Task: estimate the DFT-HSE06 result for orthorhombic KAlSeTe (I2_12_12_1, no. 24) (uniaxially strained by +3.6% along [010], zero transverse strain).
Answer: calculated direct band gap 3.245 eV, energy relative to the unstrained structure 6.660 meV/atom and uniaxial stress σ (positive in tension) 1.706 GPa

Task: estimate the DFT-r2SCAN result for tetragonal Hf-Pd-Cu compound HfPd2Cu (I4/mmm, no. 139).
Answer: enthalpy of formation -0.6 eV atom⁻¹

Q: What does HSE06+D3(BJ) give for MgAu2F8 (C2/m) (remark: doubtful)?
A: The hole effective mass (harmonic mean over directions) is 3.722 m_0.

Q: What does DFT (LDA) give for rhombohedral As2SSe2 (R-3m, no. 166) (biaxially strained by -1.5% in the (0001) plane)?
A: The energy relative to the unstrained structure is 4.188 meV/atom and the avg. in-plane stress (+ = tension) is -2.176 GPa.